DFT results

Within r2SCAN, an O atom (bonded to 1 Ga and 3 Zn; 2.44 Å from the defect) at an O vacancy holding one H (charge -1; as H on metal; the missing O was bonded to 2 Ga and 1 Zn; nearest metals Ga at 1.7 Å, Zn at 1.8 Å, Ga at 2.5 Å, Zn at 3.1 Å and Zn at 3.3 Å) in amorphous ternary oxide containing gallium and zinc in a mole ratio of 1 to 5 (remark: such values missed their lab check; a learned potential made the glass; metals trap two of the electrons, and in HSE06 such forms are almost never as stable as charge +1; the sign means little, as η is near 1) is found to have a ¹⁷O quadrupole coupling constant (C_Q) of 3.14 MHz and an asymmetry parameter of the nuclear quadrupole interaction of 0.94.